Computed values

Y<sub>3</sub>PSe<sub>2</sub>(11-20) surface (space group P-3m1), 8.0 Å film | rev-vdW-DF2 | electron work function 3.34 eV
ZnPd<sub>2</sub>CoSc<sub>4</sub> (space group R-3m), neutral vacant Sc site (VSc) (next to 3 Co, 4 Pd, 6 Sc and 1 Zn), 32-atom cell | DFT (r2SCAN) | mean outward displacement of first-shell atoms from the defect site -0.257 Å | maximum host-atom displacement 2.896 Å
CuPd<sub>7</sub> (space group Fm-3m) | optB86b-vdW | electronic density of states near the Fermi level (within about 0.4 eV) 1.371 states/eV per atom
Pd<sub>4</sub>La<sub>2</sub>P<sub>3</sub>(100) surface (space group I-4m2), 8.3 Å film | r2SCAN+SOC | electronic density of states near the Fermi level (within about 0.2 eV) 0.501 states/eV per atom
zircon-type HfSiO<sub>4</sub>, Ir atom occupying a Hf lattice site (IrHf), 1 in 8 | hybrid DFT (HSE06) | a-axis lattice constant 6.549 Å | unit cell dimension c 6.022 Å | relative change in volume per atom -0.232 %
Pt<sub>8</sub>Ru (space group I4/mmm) | r2SCAN+SOC | electronic density of states near the Fermi level (within about 0.4 eV) 1.375 states/eV per atom
SnInLa<sub>3</sub>CaGe<sub>4</sub> (space group Pm) | BEEF-vdW | ΔE<sub>f</sub> -0.72 eV atom⁻¹
FeCuSr<sub>2</sub>O<sub>3</sub>S(100) surface (space group P4/nmm), 7.7 Å film | HSE03 (remark: doubtful: a reported test of magnetic order or of stability may not show what is said of it) | magnetic moment 0.62 μ_B/atom
RuPd5GeSi2 (space group Amm2) | r2SCAN-L | electronic density of states near the Fermi level (within about 0.2 eV) 0.459 states/eV per atom
Cu<sub>2</sub>Pd<sub>3</sub>W (space group P4/mmm) | HSE12s | electronic density of states near the Fermi level (within about 0.4 eV) 0.410 states/eV per atom
AlAg<sub>5</sub>La<sub>6</sub>(100) surface (space group Cmmm), 7.9 Å film | PET-MAD-S 1.6 (machine-learned potential) | surface energy 0.84 J/m2
In2Ga3AsSb4 (space group Imm2), (010) surface, 8.8 Å film | hybrid DFT (HSE06) | calculated E<sub>g</sub> 0.87 eV
CuCo<sub>6</sub>Ti<sub>5</sub> (space group C2/m), neutral vacant Co site (VCo) (13-fold site), 24-atom cell | DFT (PBEsol) | electronic density of states near the Fermi level (within about 0.4 eV) 0.857 states/eV per atom
ZnW<sub>4</sub>Ta<sub>5</sub>, thin (101)-oriented layer, about 13 Å thick ({510} on the underlying cubic axes) | DFT (PBEsol) | electron work function 4.05 eV
Au<sub>3</sub>Ba<sub>4</sub> (space group C2/m) | DFT (r2SCAN) | electronic density of states near the Fermi level (within about 0.4 eV) 0.696 states/eV per atom | isotropic shear modulus μ (Hill approximation) 8.70 GPa | Hill-averaged Young's modulus 22.93 GPa | VRH Poisson's ratio 0.318 | polycrystalline longitudinal elastic wave velocity v<sub>l</sub> 2.259 km/s | transverse elastic wave velocity in the polycrystal 1.167 km/s
C40 TaGe2 (space group P6422) | hybrid DFT (HSE06) | incompressibility 169 GPa